TiSSe, ultrathin sheet by WC => work function 5.56 eV
NbSnSe2Te2, ultrathin sheet by LDA (remark: doubtful) => work function 5.24 eV
SnSSe, sheet, on the lattice of WSSe by GGA-PBEsol (remark: doubtful) => work function 5.39 eV
Sb2TaNbS8, ultrathin sheet, isotropic in-plane strain of -1% by GGA-PBE (remark: doubtful) => work function 5.59 eV
HfTi2Se5Te, sheet by GGA-PBEsol (remark: doubtful) => work function 5.13 eV
Hf2TaS2Se4, ultrathin sheet, isotropic in-plane strain of +1.5% by r²SCAN => work function 5.05 eV
CrTaSe4, sheet, +0.8% uniaxial strain along a shortest lattice vector by GGA-PBEsol => work function 5.06 eV
MnFePBr, sheet by GGA-PBEsol (remark: doubtful) => work function 5.18 eV
NbMoS4, ultrathin sheet, +1.5% in-plane uniaxial strain perpendicular to the shortest lattice vector by r²SCAN => work function 6.18 eV
VWS2Se2, ultrathin sheet, +1% in-plane uniaxial strain perpendicular to the shortest lattice vector by GGA-PBE (remark: doubtful) => work function 5.80 eV
W4Te3S5, ultrathin sheet, isotropic in-plane strain of +1.5% by GGA-PBE (remark: doubtful) => work function 5.15 eV
Nb4Te3SSe4, ultrathin sheet, uniaxial strain of +3.2% parallel to the shortest primitive vector, no Poisson relaxation by LDA (remark: doubtful) => work function 5.19 eV
TiSe2, ultrathin sheet by r²SCAN => work function 5.40 eV
HfZrSn2Te8, sheet by r²SCAN => work function 5.23 eV
C, ultrathin sheet, isotropic in-plane strain of +1.6% by r²SCAN (remark: doubtful) => work function 4.41 eV
TiTe2, ultrathin sheet by GGA-PBE => work function 4.82 eV
Nb2MoReSeS7, ultrathin sheet, isotropic in-plane strain of +3% by revPBE (remark: doubtful) => work function 5.37 eV
NbWSe3S, ultrathin sheet by GGA-PBEsol => work function 5.53 eV
SbNbTe4, ultrathin sheet, +2% in-plane uniaxial strain perpendicular to the shortest lattice vector by GGA-PBEsol => work function 4.44 eV
TaWSe2S2, ultrathin sheet by LDA (remark: doubtful) => work function 5.77 eV
VOCl, ultrathin sheet, isotropic in-plane strain of +2% by vdW-DF-C09 => work function 5.43 eV
FeSe, ultrathin sheet, isotropic in-plane strain of -1.5% by GGA-PBE (remark: doubtful) => work function 4.34 eV
TaSe2, sheet, -3% uniaxial strain along a shortest lattice vector by GGA-PBEsol => work function 5.38 eV
ZrSSe, sheet, on the lattice of TiSSe by GGA-PBEsol (remark: doubtful) => work function 5.49 eV